DFT results

When Ni5Pd3Si8 (Pm) is calculated with GGA-PBE, the near-Fermi-level density of states (DOS, window half-width ≈ 0.4 eV) is 0.302 states/eV per atom.
We ran GGA-PBE on Al2Nb3Hf3C4 (P3m1) (P = 4 GPa) and found that its near-Fermi-level density of states (DOS, window half-width ≈ 0.4 eV) is 0.310 states/eV per atom.
When IrNiCo10 (P3m1) is calculated with LDA, the near-Fermi-level density of states (DOS, window half-width ≈ 0.4 eV) is 1.116 states/eV per atom, the electron spin polarization in an energy window around EF is -39.84 % and the maximum local spin moment is 1.689 μB.
When Sr3Ru2O7 (SRO327) (I4/mmm) (ε_[100] = -1%, uniaxial) is calculated with GGA-PBE, the near-Fermi-level density of states (DOS, window half-width ≈ 0.4 eV) is 0.401 states/eV per atom, the electron spin polarization in an energy window around EF is -26.80 %, the maximum local spin moment is 1.039 μB and the uniaxial stress (+ tensile, − compressive) is -2.596 GPa.
We ran WC on Hf5C5O2 (C2/m) and found that its near-Fermi-level density of states (DOS, window half-width ≈ 0.4 eV) is 0.156 states/eV per atom.
We ran GGA-PBE on Ni4CoTi3Si4 (Pm) and found that its near-Fermi-level density of states (DOS, window half-width ≈ 0.4 eV) is 0.738 states/eV per atom.
When YSc5N6 (C2/m) is calculated with GGA-PBEsol, the near-Fermi-level density of states (DOS, window half-width ≈ 0.4 eV) is 0.042 states/eV per atom, the G_VRH is 154.9 GPa and the Hill Young's modulus EH is 370.3 GPa.
When Co4Na4PAs3 (Pmm2) is calculated with GGA-PBEsol, the near-Fermi-level density of states (DOS, window half-width ≈ 0.4 eV) is 0.683 states/eV per atom.
When Zr4S5Te3 (Pm) is calculated with r²SCAN+rVV10, the near-Fermi-level density of states (DOS, window half-width ≈ 0.4 eV) is 0.139 states/eV per atom.
When Pb3Ge13 (P3m1) (shear strain of +2.25% between the [1-100] and [0001] directions) is calculated with GGA-PBE, the near-Fermi-level density of states (DOS, window half-width ≈ 0.4 eV) is 0.183 states/eV per atom, the ΔE vs. the undeformed cell is 0.975 meV/atom and the τ is 0.506 GPa.
When Ni3Fe3O8 (Imm2) (ε_[001] = -1.6%, uniaxial) is calculated with LDA (remark: doubtful), the near-Fermi-level density of states (DOS, window half-width ≈ 0.4 eV) is 0.674 states/eV per atom, the electron spin polarization in an energy window around EF is -67.36 % and the maximum local spin moment is 3.246 μB.
When CrAl5 (P6322) (-1.5% biaxial strain in the (0001) plane) is calculated with SCAN, the near-Fermi-level density of states (DOS, window half-width ≈ 0.4 eV) is 0.283 states/eV per atom.
We ran GGA-PBE on Pt5PdGeSi5 (Pm) and found that its near-Fermi-level density of states (DOS, window half-width ≈ 0.4 eV) is 0.202 states/eV per atom.
When Ni2Ge (dinickel germanide) (Pnma) (shear strain of +6.75% between the [010] and [001] directions) is calculated with r²SCAN (remark: doubtful: the average over energy may be far from the value at the Fermi level itself, and can even change the other way), the near-Fermi-level density of states (DOS, window half-width ≈ 0.4 eV) is 0.450 states/eV per atom.
We ran r²SCAN on Ti3Ba3O8 (C2/m) and found that its near-Fermi-level density of states (DOS, window half-width ≈ 0.4 eV) is 0.339 states/eV per atom, its electron spin polarization in an energy window around EF is 38.73 % and its maximum local spin moment is 0.550 μB.
We ran LDA on VTiNb2O8 (Cm) (ε_[001] = +1.5%, uniaxial) and found that its near-Fermi-level density of states (DOS, window half-width ≈ 0.4 eV) is 0.442 states/eV per atom, its electron spin polarization in an energy window around EF is 46.71 %, its maximum local spin moment is 1.235 μB, its ΔE vs. the undeformed cell is 1.517 meV/atom and its uniaxial stress (+ tensile, − compressive) is 2.682 GPa.
When ReMo2WS8 (P-6m2) (ε_[11-20] = +3%, uniaxial) is calculated with PW91, the near-Fermi-level density of states (DOS, window half-width ≈ 0.4 eV) is 0.262 states/eV per atom.
We ran WC on HfZr4Ti3Si8 (Pm) (-0.75% biaxial strain in the (001) plane) and found that its near-Fermi-level density of states (DOS, window half-width ≈ 0.4 eV) is 0.356 states/eV per atom.
We ran GGA-PBEsol on CrRh2O4 (Fd-3m) (remark: doubtful) and found that its near-Fermi-level density of states (DOS, window half-width ≈ 0.4 eV) is 0.868 states/eV per atom.
We ran LDA on Ta2SSe3 (Pm) (remark: doubtful: the average over energy may be far from the value at the Fermi level itself, and can even change the other way) and found that its near-Fermi-level density of states (DOS, window half-width ≈ 0.4 eV) is 0.624 states/eV per atom.
We ran GGA-PBE on Co3CdMg2O6 (R3) (remark: not the ground state) and found that its near-Fermi-level density of states (DOS, window half-width ≈ 0.4 eV) is 0.424 states/eV per atom, its electron spin polarization in an energy window around EF is -92.79 % and its maximum local spin moment is 2.554 μB.
We ran WC on Al10WNb (P312) (-1.5% isotropic strain within the (0001) plane) (remark: doubtful) and found that its near-Fermi-level density of states (DOS, window half-width ≈ 0.4 eV) is 0.303 states/eV per atom.
We ran GGA-PBEsol on MnLaSi (P4/nmm) (spin-unpolarized) and found that its near-Fermi-level density of states (DOS, window half-width ≈ 0.4 eV) is 1.304 states/eV per atom and its ΔE vs. FM start is 102.3 meV per Mn atom.
When Nb2ZrHfO8 (Cm) is calculated with RPBE (remark: doubtful), the near-Fermi-level density of states (DOS, window half-width ≈ 0.4 eV) is 0.532 states/eV per atom.
When ordered Si3.5Ge0.5C3 (R3m) (P = 1 GPa) is calculated with rSCAN (remark: doubtful), the near-Fermi-level density of states (DOS, window half-width ≈ 0.4 eV) is 0.114 states/eV per atom.
We ran GGA-PBE on HfTi2VO8 (Pmmm) (remark: doubtful: the average over energy may be far from the value at the Fermi level itself, and can even change the other way) and found that its near-Fermi-level density of states (DOS, window half-width ≈ 0.4 eV) is 0.246 states/eV per atom.
We ran WC on Si3CGe2 (Cm) (+2% isotropic strain within the (010) plane) and found that its near-Fermi-level density of states (DOS, window half-width ≈ 0.4 eV) is 0.162 states/eV per atom.
We ran GGA-PBE on Al3Ni2Y (P6/mmm) ((11-20) in-plane biaxial strain of -4.5%, no out-of-plane cell relaxation) (remark: doubtful: the average over energy may be far from the value at the Fermi level itself, and can even change the other way) and found that its near-Fermi-level density of states (DOS, window half-width ≈ 0.4 eV) is 0.456 states/eV per atom.
When WSn3S3Se5 (P3m1) is calculated with rev-vdW-DF2, the near-Fermi-level density of states (DOS, window half-width ≈ 0.4 eV) is 0.267 states/eV per atom.
When rhombohedral Sb (R-3m) is calculated with r²SCAN (remark: doubtful), the near-Fermi-level density of states (DOS, window half-width ≈ 0.4 eV) is 0.132 states/eV per atom.
We ran rev-vdW-DF2 on TaMo3S8 (Imm2) (-1.5% biaxial strain in the (010) plane) and found that its near-Fermi-level density of states (DOS, window half-width ≈ 0.4 eV) is 0.287 states/eV per atom, its ΔE vs. the undeformed cell is 7.314 meV/atom and its average in-plane normal stress (+ tensile, − compressive) is -4.182 GPa.
We ran LDA on zb-chromium monoantimonide and found that its near-Fermi-level density of states (DOS, window half-width ≈ 0.4 eV) is 0.472 states/eV per atom, its electron spin polarization in an energy window around EF is 95.29 % and its maximum local spin moment is 3.117 μB. As measured, CrSb (P63/mmc) has an ordered moment of 2.7 μB (for Cr, 298 K, neutron diffraction).